First-principles data

r2SCAN+rVV10 predicts that Ag(001) in contact with TiN(001) has a work of separation (WoS) of 1.31 J/m², a work of adhesion (limited to the metal's work of cohesion) of 1.31 J/m², a contact angle θ of 89 degrees and an equilibrium interfacial distance d$_0$ of 2.65 angstrom.